Computed values

Task: estimate the LDA result for the Mn$_3$Ir (0001) surface [P6$_3$/mmc] (d$_{slab}$ = 6.0 Å) (remark: doubtful).
Answer: density of states within about 0.2 eV of the Fermi level 1.664 states/eV per atom

Q: What does PBE+D3 give for the (11-20) surface of CuZn [R-3m] (5.3 Å film)?
A: The density of states within about 0.2 eV of the Fermi level is 0.317 states/eV per atom.

Q: What does LDA give for a (100) surface slab of CaPd$_2$As$_2$ (approximately 9 Å thick, indexed in the ordered unit cell, with Si on the outermost As sites) (remark: doubtful)?
A: The density of states within about 0.2 eV of the Fermi level is 0.581 states/eV per atom.

Q: What does GGA-PBE give for the (100) surface of CoFe [Cmmm] (5.6 Å film)?
A: The density of states within about 0.2 eV of the Fermi level is 1.090 states/eV per atom, the spin polarisation near the Fermi level is -68.99 % and the largest spin moment on one atom is 2.933 μB.

Task: estimate the PBE+U result for the (101) surface of CuO [P42/mmc] (10.2 Å film).
Answer: density of states within about 0.2 eV of the Fermi level 0.514 states/eV per atom

Q: What does AM05 give for the Ba$_2$N (11-20) surface [R-3m] (d$_{slab}$ = 9.8 Å)?
A: The density of states within about 0.2 eV of the Fermi level is 0.375 states/eV per atom.

Task: estimate the LDA result for a (11-20) surface slab of NbN (~9 Å thick, outermost Nb replaced by Ga).
Answer: density of states within about 0.2 eV of the Fermi level 0.275 states/eV per atom

Task: estimate the GGA-PBEsol result for the TiN (11-20) surface [P-6m2] (d$_{slab}$ = 5.7 Å).
Answer: density of states within about 0.2 eV of the Fermi level 0.641 states/eV per atom and spin polarisation near the Fermi level 2.31 %

Q: What does GGA-PBE give for FeCoPtNi [P4mm]?
A: The density of states within about 0.2 eV of the Fermi level is 1.018 states/eV per atom, the mean Fermi velocity is 2.883 10⁵ m/s, the spin polarisation near the Fermi level is -69.33 % and the largest spin moment on one atom is 2.753 μB.

Task: estimate the GGA-PBEsol result for the NaHg$_2$ (11-20) surface [P6/mmm] (d$_{slab}$ = 10.3 Å).
Answer: density of states within about 0.2 eV of the Fermi level 0.394 states/eV per atom

Q: What does GGA-PBE give for the GaSb (100) surface [I-4m2] (d$_{slab}$ = 10.9 Å)?
A: The density of states within about 0.2 eV of the Fermi level is 0.463 states/eV per atom.

Q: What does GGA-PBEsol give for the (010) surface of WTa2 [Fmmm] (4.6 Å film)?
A: The density of states within about 0.2 eV of the Fermi level is 1.270 states/eV per atom.

Task: estimate the PBE+D3(BJ) result for Hf₂SSeTe₂ [Pm].
Answer: density of states within about 0.2 eV of the Fermi level 0.197 states/eV per atom

Task: estimate the GGA-PBE result for a (110) surface slab of Al (thickness t ≈ 7 Å).
Answer: density of states within about 0.2 eV of the Fermi level 0.393 states/eV per atom

Task: estimate the LDA result for a two-dimensional crystal of GeGaSbTe$_4$ [R3m] (1 layer thick) (remark: doubtful).
Answer: density of states within about 0.2 eV of the Fermi level 0.650 states/eV per atom

Q: What does r²SCAN give for the TiNiSi$_2$ (100) surface [Pmn2$_1$] (d$_{slab}$ = 3.8 Å)?
A: The density of states within about 0.2 eV of the Fermi level is 0.547 states/eV per atom.

Task: estimate the GGA-PBE result for the LiAgH$_3$ (11-20) surface [R3c] (d$_{slab}$ = 7.5 Å).
Answer: density of states within about 0.2 eV of the Fermi level 0.084 states/eV per atom

Task: estimate the revPBE result for the Fe2P-type Pd$_2$Si (10-10) surface (d$_{slab}$ = 11.2 Å).
Answer: density of states within about 0.2 eV of the Fermi level 0.259 states/eV per atom

Q: What does r2SCAN+rVV10 give for MoReS$_4$ [Pm]?
A: The density of states within about 0.2 eV of the Fermi level is 0.500 states/eV per atom.

Q: What does rVV10 give for the (110) surface of ZrTiN2 [P4/mmm] (6.7 Å film)?
A: The density of states within about 0.2 eV of the Fermi level is 0.473 states/eV per atom.

Task: estimate the r²SCAN result for the tetragonal rutile VO$_2$ (100) surface (d$_{slab}$ = 6.8 Å).
Answer: density of states within about 0.2 eV of the Fermi level 0.342 states/eV per atom, spin polarisation near the Fermi level 100 % and largest spin moment on one atom 1.540 μB

Q: What does GGA-PBE give for the Ni3Ti-type HfPd$_3$ (0001) surface (d$_{slab}$ = 16.3 Å) (remark: doubtful)?
A: The density of states within about 0.2 eV of the Fermi level is 0.151 states/eV per atom.

Q: What does GGA-PBEsol give for a (10-10) surface slab of LiAuSn (thickness t ≈ 8 Å)?
A: The density of states within about 0.2 eV of the Fermi level is 0.311 states/eV per atom.

Task: estimate the LDA result for the (100) surface of ZrNiSi2 [Pmn21] (5.8 Å film).
Answer: density of states within about 0.2 eV of the Fermi level 0.624 states/eV per atom

Task: estimate the LDA result for the PtCuSn$_2$ (010) surface [Pnnm] (d$_{slab}$ = 7.0 Å).
Answer: density of states within about 0.2 eV of the Fermi level 0.514 states/eV per atom

Task: estimate the optB88-vdW result for the ordered TiSi$_{0.5}$Ge$_{0.5}$ (010) surface [P-6m2] (d$_{slab}$ = 7.0 Å).
Answer: density of states within about 0.2 eV of the Fermi level 1.054 states/eV per atom

Task: estimate the PBEsol+SOC result for the IrPtGe$_2$ (100) surface [Pmn2$_1$] (d$_{slab}$ = 5.5 Å) (remark: doubtful).
Answer: density of states within about 0.2 eV of the Fermi level 0.493 states/eV per atom

Task: estimate the LDA result for MnFeNi$_2$ [I-4m2] (remark: not the ground state).
Answer: density of states within about 0.2 eV of the Fermi level 1.600 states/eV per atom, mean Fermi velocity 2.061 10⁵ m/s, spin polarisation near the Fermi level -1.08 % and largest spin moment on one atom 0.671 μB

Task: estimate the LDA result for CSi$_3$ [P3m1].
Answer: density of states within about 0.2 eV of the Fermi level 0.165 states/eV per atom

Task: estimate the GGA-PBEsol result for the CoCu (11-20) surface [P-6m2] (d$_{slab}$ = 4.9 Å).
Answer: density of states within about 0.2 eV of the Fermi level 1.163 states/eV per atom, spin polarisation near the Fermi level -63.03 % and largest spin moment on one atom 1.819 μB

Q: What does MS2 give for IrRh [Pmmm]?
A: The density of states within about 0.2 eV of the Fermi level is 1.079 states/eV per atom.

Q: What does GGA-PBE give for the B27 TiSi (010) surface (d$_{slab}$ = 3.6 Å)?
A: The density of states within about 0.2 eV of the Fermi level is 0.849 states/eV per atom.